Simulation summary

| Formula | Symmetry | Method | Result |
|---|---|---|---|
| InNa2Cs3I6 | No. 12 | r2SCAN+rVV10 | mean Cs Bader volume 41.2 Å³; mean Na Bader volume 11.1 Å³; mean In Bader volume 33.3 Å³; mean I Bader volume 58.9 Å³ |
| Y2Ru2Si | C2/c | DFT (r2SCAN) | mean Y Bader volume 15.8 Å³; mean Ru Bader volume 24.5 Å³; mean Si Bader volume 17.6 Å³ |
| Zn5Au5La2 | No. 47 | DFT (r2SCAN) | mean La Bader volume 22.4 Å³; mean Au Bader volume 22.2 Å³; mean Zn Bader volume 15.6 Å³ |
| Sn7Ir3 | No. 229 | DFT (r2SCAN) | mean Ir Bader volume 22.5 Å³; mean Sn Bader volume 20.3 Å³ |
| C16H10N4O2 | P-1 | r2SCAN+rVV10 | mean C Bader volume 10.0 Å³; mean H Bader volume 6.4 Å³; mean O Bader volume 18.4 Å³; mean N Bader volume 12.6 Å³ |
| TaNa2KS4 | No. 31 | r2SCAN+rVV10 | mean K Bader volume 21.3 Å³; mean Na Bader volume 10.0 Å³; mean Ta Bader volume 14.5 Å³; mean S Bader volume 37.2 Å³ |
| AlMo14Nb | No. 65 | DFT (r2SCAN) | mean Nb Bader volume 14.3 Å³; mean Mo Bader volume 16.2 Å³; mean Al Bader volume 9.9 Å³ |
| In5AgSc6 | No. 65 | DFT (r2SCAN) | mean Sc Bader volume 13.5 Å³; mean Ag Bader volume 27.8 Å³; mean In Bader volume 30.8 Å³ |
| Ni6Fe2W | No. 12 | DFT (r2SCAN) | mean W Bader volume 13.8 Å³; mean Fe Bader volume 10.4 Å³; mean Ni Bader volume 11.2 Å³ |
| LaIn | Pmma | DFT (r2SCAN) | mean La Bader volume 26.0 Å³; mean In Bader volume 34.2 Å³ |
| Am2KCs2Si4O14 | No. 65 | DFT (r2SCAN) | mean Cs Bader volume 35.7 Å³; mean K Bader volume 17.7 Å³; mean Am Bader volume 15.3 Å³; mean Si Bader volume 2.8 Å³; mean O Bader volume 17.0 Å³ |
| Pt3Np | No. 194 | DFT (r2SCAN) | mean Np Bader volume 16.6 Å³; mean Pt Bader volume 18.2 Å³ |
| ordered AuTe0.5Se0.5 | No. 8 | r2SCAN+rVV10 | mean Au Bader volume 24.3 Å³; mean Te Bader volume 26.8 Å³; mean Se Bader volume 23.4 Å³ |
| C15b Be5Au | - | DFT (r2SCAN) | mean Au Bader volume 28.4 Å³; mean Be Bader volume 2.7 Å³ |
| TaLuSr2O6 | No. 14 | DFT (r2SCAN) | mean Sr Bader volume 16.4 Å³; mean Lu Bader volume 11.4 Å³; mean Ta Bader volume 8.9 Å³; mean O Bader volume 14.1 Å³ |
| ZnIrCa2N | No. 123 | DFT (r2SCAN) | mean Ca Bader volume 13.4 Å³; mean Ir Bader volume 27.5 Å³; mean Zn Bader volume 28.3 Å³; mean N Bader volume 11.8 Å³ |
| PdAsTe4 | P2/m | r2SCAN+rVV10 | mean Pd Bader volume 17.7 Å³; mean As Bader volume 19.3 Å³; mean Te Bader volume 31.1 Å³ |
| Ba2Pd4Sn3As | P-4m2 | DFT (r2SCAN) | mean Ba Bader volume 25.9 Å³; mean Pd Bader volume 23.1 Å³; mean Sn Bader volume 23.8 Å³; mean As Bader volume 23.3 Å³ |
| IrCa3Si3 | No. 63 | DFT (r2SCAN) | mean Ca Bader volume 14.1 Å³; mean Ir Bader volume 30.2 Å³; mean Si Bader volume 24.4 Å³ |
| Nb5TaTe12 | No. 12 | r2SCAN+rVV10 | mean Ta Bader volume 15.7 Å³; mean Nb Bader volume 15.5 Å³; mean Te Bader volume 33.4 Å³ |
| CeO | No. 225 | r2SCAN+U | mean Ce Bader volume 20.0 Å³; mean O Bader volume 12.5 Å³ |
| PdPt7Cu4 | P-3m1 | DFT (r2SCAN) | mean Pd Bader volume 14.2 Å³; mean Pt Bader volume 16.1 Å³; mean Cu Bader volume 10.7 Å³ |
| CoMo4V5 | No. 123 | DFT (r2SCAN) | mean V Bader volume 10.6 Å³; mean Mo Bader volume 17.6 Å³; mean Co Bader volume 15.0 Å³ |
| Sn4In4Ag | No. 121 | DFT (r2SCAN) | mean Ag Bader volume 20.9 Å³; mean In Bader volume 25.9 Å³; mean Sn Bader volume 30.3 Å³ |
| BaSeS | No. 66 | r2SCAN+rVV10 | mean Ba Bader volume 27.5 Å³; mean Se Bader volume 35.1 Å³; mean S Bader volume 29.0 Å³ |
| Ir2CrAl | I4/mmm | DFT (r2SCAN) | mean Ir Bader volume 20.4 Å³; mean Cr Bader volume 9.1 Å³; mean Al Bader volume 4.6 Å³ |
| Ag2Pd3Sr | No. 191 | DFT (r2SCAN) | mean Sr Bader volume 18.7 Å³; mean Pd Bader volume 20.6 Å³; mean Ag Bader volume 18.6 Å³ |
| PtIrLa | No. 187 | DFT (r2SCAN) | mean La Bader volume 20.4 Å³; mean Ir Bader volume 23.7 Å³; mean Pt Bader volume 23.6 Å³ |
| ScLiK2Br6 | No. 225 | r2SCAN+rVV10 | mean K Bader volume 24.1 Å³; mean Li Bader volume 3.7 Å³; mean Sc Bader volume 10.1 Å³; mean Br Bader volume 38.6 Å³ |
| InZn5Sc2 | No. 63 | DFT (r2SCAN) | mean Sc Bader volume 12.8 Å³; mean Zn Bader volume 17.6 Å³; mean In Bader volume 28.9 Å³ |
| VIn4Cl6 | No. 128 | r2SCAN+U+rVV10 | mean In Bader volume 27.6 Å³; mean V Bader volume 11.2 Å³; mean Cl Bader volume 29.0 Å³ |
| NpLi2Cs3Br9 | No. 164 | r2SCAN+U | mean Cs Bader volume 40.7 Å³; mean Li Bader volume 4.1 Å³; mean Np Bader volume 19.3 Å³; mean Br Bader volume 41.7 Å³ |